First-principles data

crystal & space group & theory & ΔV/V_0 on N insertion [%] & average binding energy E_b of N inserted into the lattice voids [eV] & number of N atoms inserted per formula unit & energy of the N-filled structure relative to competing phases [meV atom⁻¹] & unsigned volume change on nitrogen uptake, per atom taken up [Å^3] \\
\hline
orthorhombic MnFe₆Si & Cmmm, orthorhombic & DFT (r2SCAN) & 9.9 & 0.43 & 1 & 200 & 9.2 \\